Crystal	Space group	Method	Result
orthorhombic Ti8CrSb2 (titanium chromium antimonide)	Immm	r²SCAN	Sb quadrupolar coupling constant CQ (absolute value) 59.3 MHz; highest NQR transition frequency for Sb 16.7 MHz
cubic La-Mg-Ni compound La4MgNi	F-43m	r²SCAN	Ni quadrupolar coupling constant CQ (absolute value) 27.1 MHz; highest NQR transition frequency for Ni 13.5 MHz
tetragonal vanadium monoarsenide (VAs)	I41md	r²SCAN	As quadrupolar coupling constant CQ (absolute value) 27.2 MHz; highest NQR transition frequency for As 14.3 MHz
tetragonal HfVSi (hafnium vanadium silicide)	P4/nmm	r²SCAN	V quadrupolar coupling constant CQ (absolute value) 0.364 MHz; highest NQR transition frequency for V 0.078 MHz; Vzz(Si) -0.48 ×10²¹ V/m²; asymmetry parameter η of the Si EFG tensor 0.00